compound; space group; functional; remark; mixing enthalpy with respect to R-3c Ni3C and R-3c Pd3C [meV per atom]
nickel palladium carbide (Ni5PdC2); #5; r2SCAN+rVV10; doubtful: it includes the strain energy of another functional's geometry; 33.66
Ni3Pd3C2; C2; BEEF-vdW; doubtful: it includes the strain energy of another functional's geometry; 43.98